DFT results

Mg2TiNbO5N in P-1, (001) surface; r2SCAN; E$_{surf}$ 1.1 J m⁻²
ZrAs2O5 in P2/c; r2SCAN+rVV10; V/N 14 Å³/atom
HfFe$_3$ in No. 166; r2SCAN; modulus of rigidity 93 GPa; elastic modulus 236 GPa
BaAgInP2 in I-4m2; HSEsol; theoretical lowest direct bandgap 0.84 eV; theoretical band gap in the presence of spin-orbit coupling 0.56 eV; density ρ 6.05 g/cc; signed distance to the hull of all other phases (positive above) 61 meV/atom
Rb$_2$SbCl$_6$ in No. 123; HSEsol; ΔH$_f$ -1.5 eV/atom
LaPd$_6$Si$_3$ in No. 62; r2SCAN; density ρ 8.72 g/cc; signed distance to the hull of all other phases (positive above) 34 meV/atom; cohesive energy per atom 5.03 eV/atom; N(E$_F$) 0.39 per eV per atom
Fe$_3$In$_5$O$_{12}$ in No. 187; r2SCAN; modulus of rigidity 66 GPa; elastic modulus 177 GPa
Cs$_5$Ge$_2$TeS$_6$ in No. 14; r2SCAN; ΔH$_f$ -1.1 eV/atom